Computed values

Task: estimate the PBEsol result for FePtPdNi (space group Pmmm).
Answer: density of electronic states g(E) within roughly 0.2 eV on either side of the Fermi level 0.876 states/eV per atom, average vF 2.987 10⁵ m/s, spin polarization near the Fermi level -57.56 % and maximum atom-resolved spin moment 3.120 μ_B

Q: What does PBE give for AuMn₂FeO₄ (space group Pmmm, No. 47)?
A: The net magnetic moment μ is 1.34 Bohr magnetons per atom.